DFT results

V4PdS8 in I-4m2 by HSE06 => near-Fermi-level density of states (DOS, window half-width ≈ 0.4 eV) 0.614 states/eV per atom
ScZr₁₂Zn₃ in P4/mmm, point defect W_Zr (site 3 of 5), 1-in-24 replacement by HSE06 => near-Fermi-level density of states (DOS, window half-width ≈ 0.4 eV) 0.836 states/eV per atom
IrCo₂Al₃ in P4/mmm, point defect Mn_Ir, 1-in-4 replacement by HSE03 => near-Fermi-level density of states (DOS, window half-width ≈ 0.4 eV) 0.292 states/eV per atom, spin polarization near E_F -7.35 %, total magnetic moment per cell 9.375 Bohr magnetons, maximum site-projected spin moment 3.876 Bohr magnetons
Mo₉NiSi₆ in C2, neutral point defect v_Mo (6-fold site), simulation box of 32 atoms by PBEsol => near-Fermi-level density of states (DOS, window half-width ≈ 0.4 eV) 0.555 states/eV per atom
Ca4HfNb3N8 in R-3m, neutral Nb vacancy, 32-atom cell by r2SCAN => near-Fermi-level density of states (DOS, window half-width ≈ 0.4 eV) 0.184 states/eV per atom
Ti6Co5 in Cmmm, neutral H interstitial, 33-atom cell by PBEsol => near-Fermi-level density of states (DOS, window half-width ≈ 0.4 eV) 1.119 states/eV per atom, spin polarization near E_F 6.71 %
KTiS₂ in R3m, neutral point defect v_S (site 2 of 2), simulation box of 28 atoms by r2SCAN+D3(BJ) => near-Fermi-level density of states (DOS, window half-width ≈ 0.4 eV) 0.579 states/eV per atom
TaSi7C8 in Cm by WC => near-Fermi-level density of states (DOS, window half-width ≈ 0.4 eV) 0.165 states/eV per atom
SrMg₄Pd₂ in P4₂/mnm by HSE06 => near-Fermi-level density of states (DOS, window half-width ≈ 0.4 eV) 0.361 states/eV per atom
ZrCu₇Al₅ in Cm by LDA => near-Fermi-level density of states (DOS, window half-width ≈ 0.4 eV) 0.293 states/eV per atom
Ti₂MoCo in P4/mmm by PBEsol => near-Fermi-level density of states (DOS, window half-width ≈ 0.4 eV) 0.918 states/eV per atom, spin polarization near E_F -1.65 %, maximum site-projected spin moment 0.419 Bohr magnetons
ordered Hf₂Ge₀.₅Si₀.₅ in I422 by TPSS => near-Fermi-level density of states (DOS, window half-width ≈ 0.4 eV) 0.448 states/eV per atom
MgTaNi₂ in P4/mmm by MS-B86bl => near-Fermi-level density of states (DOS, window half-width ≈ 0.4 eV) 0.657 states/eV per atom
Mg₁₄InSn in P4/mmm, point defect Cd_Mg (site 2 of 5), 1-in-28 replacement by PBEsol => near-Fermi-level density of states (DOS, window half-width ≈ 0.4 eV) 0.400 states/eV per atom
Ag₂CuAl₂ in R3̄m, neutral point defect Al_Ag, simulation box of 35 atoms by PBEsol => near-Fermi-level density of states (DOS, window half-width ≈ 0.4 eV) 0.308 states/eV per atom
Mg₅Au₆Ga in C2/m, neutral point defect Mg_Au (next to 6 Au, 1 Ga and 7 Mg), simulation box of 24 atoms by r2SCAN+rVV10 (remark: doubtful) => near-Fermi-level density of states (DOS, window half-width ≈ 0.4 eV) 0.304 states/eV per atom
Au₄In₇Bi in P4̄3m by PBEsol => near-Fermi-level density of states (DOS, window half-width ≈ 0.4 eV) 0.343 states/eV per atom
tantalum disulfide (TaS₂) in R3̄m by r2SCAN => near-Fermi-level density of states (DOS, window half-width ≈ 0.4 eV) 0.450 states/eV per atom
Ca₅Ir₃O₁₂ in P6̄2m, point defect Cl_O (4-fold site), 1-in-24 replacement by r2SCAN-L => near-Fermi-level density of states (DOS, window half-width ≈ 0.4 eV) 0.535 states/eV per atom
Ba2YbReO6 in Fm-3m, neutral O vacancy, 40-atom cell by HSE06 => near-Fermi-level density of states (DOS, window half-width ≈ 0.4 eV) 0.428 states/eV per atom
Ba₂Pt₄InSn in P3̄m1, neutral point defect Sn_Pt (next to 3 Pt and 3 Sn), simulation box of 32 atoms by MVS => near-Fermi-level density of states (DOS, window half-width ≈ 0.4 eV) 0.425 states/eV per atom
TiCoPtCu in Pmmm, point defect Au_Pt, 1-in-8 replacement by HSE06 => near-Fermi-level density of states (DOS, window half-width ≈ 0.4 eV) 0.335 states/eV per atom
Co₂Pd₅Ni₄ in P2/m by r2SCAN => near-Fermi-level density of states (DOS, window half-width ≈ 0.4 eV) 0.978 states/eV per atom, spin polarization near E_F -62.63 %, maximum site-projected spin moment 2.043 Bohr magnetons
NiSbTe in P2₁3 by HSEsol => near-Fermi-level density of states (DOS, window half-width ≈ 0.4 eV) 0.398 states/eV per atom